When Fe on Ti's site in rutile TiO2 (P42/mnm) (charge -1, spin 5/2, about D2h symmetry, nucleus: Ti with 6 O at 1.92 to 2.00 Å, 2.96 Å from the atom with the most spin, mean of 2 alike) is calculated with HSE06 hybrid DFT (remark: not checked against measurements; the sign means little, as η is near 1), the quadrupole coupling constant eQV_zz/h for titanium-47 is 18.8 MHz and the EFG asymmetry parameter η is 0.96.
When the Ti–H complex (Ti_Hf–H_i) in HfO4Zr (Pc, No. 7) (polar orthorhombic phase, Hf and Zr in alternate (001) planes, charge -2, spin 1/2, about C1 symmetry, nucleus: Ti with 7 O at 2.05 to 2.51 Å, part of the defect and with the most spin) is calculated with HSE06 hybrid DFT (remark: not checked against measurements), the quadrupole coupling constant eQV_zz/h for titanium-47 is 48.6 MHz and the EFG asymmetry parameter η is 0.59.
When Tc on Ti's site in tetragonal SrTiO3 (I4/mcm) (charge 0, spin 3/2, about C1 symmetry, nucleus: Ti with 6 O at 1.88 to 2.05 Å, 3.9 Å from the atom with the most spin, mean of 3 alike) is calculated with HSE06 hybrid DFT (remark: not checked against measurements; some of the distortion may be the host's own), the quadrupole coupling constant eQV_zz/h for titanium-47 is 3.05 MHz and the EFG asymmetry parameter η is 0.46.